Simulation summary

Calculations on Cd-site Zr (Zr_Cd) in zinc-blende CdTe (#216) with G₀W₀@r2SCAN + r2SCAN+rVV10 relaxation energies (remark: spin-orbit coupling matters here, and is left out; less sure for a partly filled d or f shell; not converged with the cell's size; not checked against measurements) yield a (+2/+1) defect level above the top of the valence band of 1.16 eV.
With PBEsol on HSE06 geometries, we obtain for a N–vacancy defect pair (N_O–V_O) in A-type La₂O₃ (charge 0, spin 1/2, on the O site with 6 La at a mean 2.73 Å and the O site with 4 La at a mean 2.39 Å, about Cs symmetry, nucleus: La with 7 O at 2.35 to 2.75 Å, 3.82 Å from the atom with the most spin, mean of 2 alike) (remark: the isotropic part lacks core polarization) an isotropic hyperfine constant a_iso of ¹³⁹La of 14.1 MHz and an anisotropic HF constant b of ¹³⁹La (defined by A∥ = a + 2b) of 0.17 MHz.
With LAK on r2SCAN geometries, we obtain for an In atom (bonded to 5 O; 3.28 Å from the defect) at an O vacancy holding one H (charge -1; as H on metal; the missing O was bonded to 3 In; nearest metals In at 1.7 Å, In at 1.7 Å, In at 2.2 Å, Zn at 3.1 Å and Zn at 3.3 Å) in a-InGaZnO₄ (low density, 4.75 g/cc) (remark: such values missed their lab check, which had only other elements; a learned potential made the glass; it may ionize in a larger cell; metals trap two of the electrons, and in HSE06 such forms are almost never as stable as charge +1) a quadrupole coupling constant C_Q of ¹¹⁵In of -179 MHz.
With r2SCAN+rVV10, we obtain for the reaction Si-N + HCl → Si-Cl + H-N of one molecule with one Si-N bond in Si-rich hydrogenated amorphous silicon nitride (a-SiN:H, 13 at.% H, Si₅₂N₅₆H₁₆ supercell) (bond selected as typical, Si–N distance 1.71 Å, first shell of 4 N for the attacked Si and 3 Si for the leaving N, Si–N–Si angles involving the bond 105°, 117°) (remark: this method missed its lab check on reaction energies; the glass is a bond-switching model; the attacked bond doesn't fully break) a change in Gibbs free energy on reaction at 1 bar per gaseous species and 25 °C of 1.58 eV, a change in Gibbs free energy on reaction at 1 bar per gaseous species and 400 °C of 2.19 eV and a change in Gibbs free energy on reaction at 1 bar per gaseous species and 900 °C of 2.98 eV.
Calculations on atomic rhodium on the Rh(211) surface precovered with oxygen at 15.0 atoms/nm² (slab cell with a surface area of 1.07 nm²) with r2SCAN+rVV10//rev-vdW-DF2 (remark: the same calculation in rev-vdW-DF2 missed its lab check on clean surfaces; the surface itself rearranges; the layer rearranges into a higher form than its reference, and a lower one may exist; the search may have missed a lower arrangement of the layer; the slab's lower magnetic state isn't used) yield a formation energy with solid elemental Rh as reference of 0.20 eV and a change in E_ads with respect to the pristine surface (positive = less strongly bound) of -0.19 eV.
With PBEsol, we obtain for antipolar orthorhombic ZrO₂ (Pbca) with 3.12% N substitution on the anion sublattice and 1.56% compensating vacancies on the O sublattice (lattice-matched to the (001) plane of the polar phase at 0% biaxial strain, in its own lowest-energy orientation, Zr₃₂O₆₁N₂ supercell) (remark: not checked against measurements) a shortest lattice parameter of the pseudocubic cell of 5.054 Å, a second-longest pseudocubic lattice parameter of 5.080 Å and a long-axis lattice parameter of the pseudocubic cell of 5.252 Å.
Calculations on adsorbed CH₃OH → adsorbed CH₂OH + adsorbed H on Ru(0001) bearing 1.9 adsorbed chd per nm² (1.59 nm² cell, chd: 1,3-cyclohexadiene) with r2SCAN+rVV10//rev-vdW-DF2 (remark: the same calculation in rev-vdW-DF2 missed its lab check on clean surfaces' barriers) yield an activation energy from the adsorbed reactant of 0.87 eV and an ETS − E(separately adsorbed products) of 1.21 eV.
With r2SCAN, we obtain for an O atom (bonded to 1 In and 2 Ga; 2.65 Å from the defect) (the higher in coupling of 2 such) at interstitial H (charge -1; as H on metal; nearest metals Ga at 1.6 Å, In at 2.0 Å, In at 3.3 Å, Ga at 3.4 Å and Ga at 3.5 Å) in amorphous In-Ga oxide (In:Ga = 1:5) (remark: such values missed their lab check; a learned potential made the glass; usually not the lowest form at this charge) an oxygen-17 quadrupolar coupling C_Q of -3.46 MHz and an electric field gradient asymmetry parameter of 0.49.